Calculations on ordered Na₂AuAs₀.₅P₀.₅ [Amm2, no. 38] with DFT (r2SCAN) yield an electrons per atom (filled shells, P 3p) of 4.4 and a band centre from the valence band top (filled shells, P 3p) of -2.11 eV.
Calculations on Sr7Re4O19 [C2/m] with DFT (r2SCAN) yield a net magnetic moment of 0.00 μB/atom.
With DFT (r2SCAN), we obtain for CaSeO4 [P21/c] a mean Bader charge (Ca) of 1.68 e, a mean Bader charge (Se) of 2.99 e and a mean Bader charge (O) of -1.17 e.
With DFT (r2SCAN), we obtain for Y₂AlGe [Amm2, no. 38] a mean Bader basin volume (Y) of 18.0 Å³, a mean Bader basin volume (Al) of 25.4 Å³ and a mean Bader basin volume (Ge) of 33.8 Å³.
Calculations on Rb₂Ag₂NpTe₄ [C2/m, no. 12] with hybrid DFT (HSE06) yield a calculated band gap of 0.67 eV.
With DFT (r2SCAN), we obtain for Au₅InTe [P4/mmm, no. 123] an absorption of a small sphere in water (400 to 700 nm) of 21 μm²/μm³ and an absorption of a small sphere in water (700 to 1350 nm) of 3.7 μm²/μm³.
Calculations on Ti₂V₃B₆ [Cmmm, no. 65] with DFT (r2SCAN) yield a permittivity at 633 nm (ε1) of 3.8 and a permittivity at 633 nm (ε2) of 20.
With DFT (r2SCAN), we obtain for CrNi₅As [P4/mmm, no. 123] an electrons per atom (filled shells, As 4p) of 3.8 and a band centre from the Fermi level (filled shells, As 4p) of -5.34 eV.
Calculations on IrAu₈ [I4/mmm, no. 139] with DFT (r2SCAN) yield a unscreened plasma energy of free electrons of 5.71 eV, a lowest plasmon of 23.66 eV, a plasmonic quality −ε1/ε2 at 633 nm of 0.79, a sunlight absorbed by an opaque piece of 32 %, a daylight through a 10 nm film of 27 % and a width of hyperbolic range of 0.00 eV.
Calculations on LiTh2(PO4)3 [Cc] with DFT (r2SCAN) yield a field gradient Vzz (Li) of -0.27 ×10²¹ V/m², a field gradient's asymmetry (Li) of 0.95, a quadrupole coupling size (Li) of 0.264 MHz and a highest NQR line (Li) of 0.151 MHz.
With DFT (r2SCAN), we obtain for SrPdS2 [Cmcm] a field gradient Vzz (Sr) of -7.56 ×10²¹ V/m², a field gradient's asymmetry (Sr) of 0.98, a quadrupole coupling size (Sr) of 55.7 MHz, a highest NQR line (Sr) of 8.52 MHz, a field gradient Vzz (S) of -12.2 ×10²¹ V/m² and a field gradient's asymmetry (S) of 0.17.
Calculations on Ba₆Ag₂Zn [Immm, no. 71] with DFT (r2SCAN) yield a volume of 43.8 Å³/atom.
Calculations on CaCoAs₂O₇ [P2₁/c, no. 14] with r2SCAN+U yield a mean electron effective mass of 0.49 m_e.
With DFT (r2SCAN), we obtain for Sr4Zn3Si [Pmm2] a mean Bader basin volume (Sr) of 24.0 Å³, a mean Bader basin volume (Zn) of 36.5 Å³ and a mean Bader basin volume (Si) of 39.5 Å³.
With DFT (r2SCAN), we obtain for LaNiPdSn₂ [P4/nmm, no. 129] a states at Fermi level with spin-orbit coupling of 0.60 per eV per atom.
With r2SCAN+rVV10, we obtain for BaSbF [P2₁/m, no. 11] a formation energy of -2.49 eV/atom.
With r2SCAN+rVV10, we obtain for SiH₄Se [Amm2, no. 38] a volume of 15.8 Å³/atom.
Calculations on FrTl₂In [P2₁/m, no. 11] with DFT (r2SCAN) yield a states at Fermi level with spin-orbit coupling of 0.49 per eV per atom.
With DFT (r2SCAN), we obtain for La₂ScPt₃Sn₄ [P4̄m2, no. 115] an electrons per atom (filled shells, Pt 5d) of 9.0, a band centre from the Fermi level (filled shells, Pt 5d) of -3.51 eV, an electrons per atom (filled shells, Sn 5s) of 1.4, a band centre from the Fermi level (filled shells, Sn 5s) of -7.81 eV, an electrons per atom (filled shells, Sn 5p) of 2.9 and a band centre from the Fermi level (filled shells, Sn 5p) of -3.01 eV.
Calculations on BaNi₃ [P6₃/mmc, no. 194] with DFT (r2SCAN) yield a bulk modulus of 81 GPa.
Calculations on MgZnNiF₆ [P3̄1c, no. 163] with r2SCAN+U yield a mean electron effective mass of 40.00 m_e.
Calculations on Sc₅In₂ [R3̄m, no. 166] with DFT (r2SCAN) yield a states at the Fermi level per eV per atom of its element (Sc 3d) of 0.91, a states at the Fermi level per eV per atom of its element (In 5s) of 0.013 and a states at the Fermi level per eV per atom of its element (In 5p) of 0.33.
With DFT (r2SCAN), we obtain for RhPd2Al3 [P-3m1] a wavelength (dip in reflectance) of 470 nm and a reflectance (dip in reflectance) of 29 %.
With DFT (r2SCAN), we obtain for La₃Au₂In [P4/mmm, no. 123] a mean Bader basin volume (La) of 23.9 Å³, a mean Bader basin volume (Au) of 31.2 Å³ and a mean Bader basin volume (In) of 34.9 Å³.